Calculated properties

* 3C-SiC in F-43m, In on C's site, charge +2, 3 unpaired electrons, no free-carrier scattering: PBEsol (partly with r2SCAN force constants) + T-matrix and Boltzmann transport (remark: the same calculation in r2SCAN missed its lab check on dopants that give free carriers; the defect's scattering is probably a little low; leaves out scattering by the defect's spin or reorientation; may not be converged in the phonon mesh; from a small supercell, whose images affect the defect strongly) lattice thermal conductivity at 300 K (1e17 defects/cm³) 481 W/(m K), lattice thermal conductivity at 300 K (1e18 defects/cm³) 465 W/(m K), lattice thermal conductivity at 300 K (1e19 defects/cm³) 376 W/(m K), lattice thermal conductivity at 300 K (1e20 defects/cm³) 168 W/(m K)
* zinc-blende GaAs in F-43m, Br on As's site, charge +2, no free-carrier scattering: r2SCAN + T-matrix and Boltzmann transport (remark: this method missed its lab check on dopants that give free carriers; the defect's scattering is probably a little low) lattice thermal conductivity at 300 K (1e17 defects/cm³) 42.5 W/(m K), lattice thermal conductivity at 300 K (1e18 defects/cm³) 42.1 W/(m K), lattice thermal conductivity at 300 K (1e19 defects/cm³) 38.5 W/(m K), lattice thermal conductivity at 300 K (1e20 defects/cm³) 24.5 W/(m K), lattice thermal conductivity at 300 K (1e21 defects/cm³) 9.76 W/(m K)
* ZnInGaO4 in R3m, Si on Zn's site, ordered model, charge +2, no free-carrier scattering, 1e20 defects/cm³, averaged over directions: r2SCAN + T-matrix and Boltzmann transport (remark: this method missed its lab check on dopants that give free carriers; the defect's scattering is probably a little low; the real, disordered material conducts heat much less well) lattice thermal conductivity at 300 K (free paths limited by boundaries to 20 nm) 4.66 W/(m K), lattice thermal conductivity at 300 K (free paths limited by boundaries to 100 nm) 7.45 W/(m K), lattice thermal conductivity at 300 K (free paths limited by boundaries to 1000 nm) 12.0 W/(m K)
* wurtzite aluminium nitride, point defect Mn_Al, neutral charge state, spin moment 4 μ_B, defect density 1×10²⁰ cm⁻³: r2SCAN + T-matrix and Boltzmann transport (remark: this method missed its lab check; leaves out scattering by the defect's spin or reorientation) lattice thermal conductivity at 300 K (perpendicular to c) 155 W/(m K), lattice thermal conductivity at 300 K (along c) 157 W/(m K)
* zincblende indium(III) arsenide in F-43m, point defect P_In, q = +2, n_def = 1 × 10²⁰ cm⁻³, no scattering by free carriers: HSE06 (partly with r2SCAN force constants) + T-matrix and Boltzmann transport (remark: the same calculation in r2SCAN missed its lab check on dopants that give free carriers; the defect's scattering is probably a little low) lattice thermal conductivity at 300 K (with only the defect's force-constant change) 19.6 W/(m K)
* magnesia in Fm-3m, point defect Au_Mg, q = +1, S = 2/2, without phonon–carrier scattering, n_def = 1×10²⁰ cm⁻³: PBEsol (partly with r2SCAN force constants) + T-matrix and Boltzmann transport (remark: the same calculation in r2SCAN missed its lab check on dopants that give free carriers; the defect's scattering is probably a little low; leaves out scattering by the defect's spin or reorientation) lattice thermal conductivity at 300 K (with only the defect's force-constant change) 48.2 W/(m K)
* 3C-gallium(III) phosphide, point defect Ti_Ga, q = +1, n_def = 1 × 10²⁰ cm⁻³, no scattering by free carriers: PBEsol (partly with r2SCAN force constants) + T-matrix and Boltzmann transport (remark: the same calculation in r2SCAN missed its lab check on dopants that give free carriers; the defect's scattering is probably a little low; from a small supercell, whose images affect the defect strongly) lattice thermal conductivity at 300 K (free paths limited by boundaries to 20 nm) 6.45 W/(m K), lattice thermal conductivity at 300 K (free paths limited by boundaries to 100 nm) 13.6 W/(m K), lattice thermal conductivity at 300 K (free paths limited by boundaries to 1000 nm) 25.3 W/(m K)
* c-boron nitride, point defect Co_B, q = -1, S = 3/2, without phonon–carrier scattering, n_def = 1×10²⁰ cm⁻³: HSE06 (partly with r2SCAN force constants) + T-matrix and Boltzmann transport (remark: the same calculation in r2SCAN missed its lab check on dopants that give free carriers; the defect's scattering is probably a little low; leaves out scattering by the defect's spin or reorientation) lattice thermal conductivity at 300 K (with only the defect's force-constant change) 518 W/(m K)
* monoclinic zirconium oxide, point defect In_Zr, q = -1, defect density 1×10²⁰ cm⁻³, without phonon-carrier scattering, orientational average: r2SCAN + T-matrix and Boltzmann transport (remark: this method missed its lab check on dopants that give free carriers; the defect's scattering is probably a little low; the host's anharmonic force constants fit less well than usual) lattice thermal conductivity at 300 K (free paths limited by boundaries to 20 nm) 4.95 W/(m K), lattice thermal conductivity at 300 K (free paths limited by boundaries to 100 nm) 7.20 W/(m K), lattice thermal conductivity at 300 K (free paths limited by boundaries to 1000 nm) 9.37 W/(m K)
* monoclinic HfO2 in P21/c, Sn on Hf's site, charge -2, no free-carrier scattering, averaged over directions: HSE06 (partly with r2SCAN force constants) + T-matrix and Boltzmann transport (remark: the same calculation in r2SCAN missed its lab check on dopants that give free carriers; the defect's scattering is probably a little low; the host's anharmonic force constants fit less well than usual) lattice thermal conductivity at 300 K (1e17 defects/cm³) 13.1 W/(m K), lattice thermal conductivity at 300 K (1e18 defects/cm³) 13.0 W/(m K), lattice thermal conductivity at 300 K (1e19 defects/cm³) 12.8 W/(m K), lattice thermal conductivity at 300 K (1e20 defects/cm³) 10.8 W/(m K), lattice thermal conductivity at 300 K (1e21 defects/cm³) 5.80 W/(m K)
* zincblende boron monophosphide, point defect Si_B, q = +1, n_def = 1 × 10²⁰ cm⁻³, no scattering by free carriers: PBEsol (partly with r2SCAN force constants) + T-matrix and Boltzmann transport (remark: the same calculation in r2SCAN missed its lab check on dopants that give free carriers) lattice thermal conductivity at 300 K (with only the defect's mass change) 364 W/(m K), lattice thermal conductivity at 300 K (with only the defect's force-constant change) 356 W/(m K)
* B3 aluminium antimonide, point defect C_Al, defects of charge +1, ignoring scattering from mobile carriers: HSE06 (partly with r2SCAN force constants) + T-matrix and Boltzmann transport (remark: the same calculation in r2SCAN missed its lab check on dopants that give free carriers; the defect's scattering is probably a little low) lattice thermal conductivity at 300 K (1e17 defects/cm³) 68.4 W/(m K), lattice thermal conductivity at 300 K (1e18 defects/cm³) 66.9 W/(m K), lattice thermal conductivity at 300 K (1e19 defects/cm³) 56.5 W/(m K), lattice thermal conductivity at 300 K (1e20 defects/cm³) 32.5 W/(m K), lattice thermal conductivity at 300 K (1e21 defects/cm³) 14.5 W/(m K)
* diamond (carbon), point defect In_C, defects of charge -1, ignoring scattering from mobile carriers: HSE06 (partly with r2SCAN force constants) + T-matrix and Boltzmann transport (remark: the same calculation in r2SCAN missed its lab check on dopants that give free carriers; rough, as it's largely extrapolated to long waves; from a small supercell, whose images affect the defect strongly) lattice thermal conductivity at 300 K (1e21 defects/cm³) 124 W/(m K)
* diamond-cubic Ge in Fd-3m, Y on Ge's site, charge +1, Y relaxed off the site, no free-carrier scattering, 1e20 defects/cm³: r2SCAN + T-matrix and Boltzmann transport (remark: this method missed its lab check on dopants that give free carriers; rough, as an atom is too loosely held to be harmonic; sensitive to a small gap between the defect's levels) lattice thermal conductivity at 300 K (with only the defect's mass change) 59.2 W/(m K), lattice thermal conductivity at 300 K (with only the defect's force-constant change) 22.2 W/(m K)
* β-trisilicon tetranitride, point defect Zn_i, charge state +2, free-carrier scattering neglected, directionally averaged: HSE06 (partly with r2SCAN force constants) + T-matrix and Boltzmann transport (remark: the same calculation in r2SCAN missed its lab check on dopants that give free carriers; the defect's scattering is probably a little low; this method makes the pure crystal's conductivity far too high; rough, as an atom is too loosely held to be harmonic) lattice thermal conductivity at 300 K (1e17 defects/cm³) 204 W/(m K), lattice thermal conductivity at 300 K (1e18 defects/cm³) 201 W/(m K), lattice thermal conductivity at 300 K (1e19 defects/cm³) 186 W/(m K), lattice thermal conductivity at 300 K (1e20 defects/cm³) 128 W/(m K), lattice thermal conductivity at 300 K (1e21 defects/cm³) 49.7 W/(m K)
* diamond cubic elemental silicon in Fd-3m, point defect Zn_Si, q = -2, n_def = 1 × 10²⁰ cm⁻³, no scattering by free carriers: HSE06 (partly with r2SCAN force constants) + T-matrix and Boltzmann transport (remark: the same calculation in r2SCAN missed its lab check on dopants that give free carriers) lattice thermal conductivity at 300 K (with only the defect's mass change) 118 W/(m K), lattice thermal conductivity at 300 K (with only the defect's force-constant change) 121 W/(m K)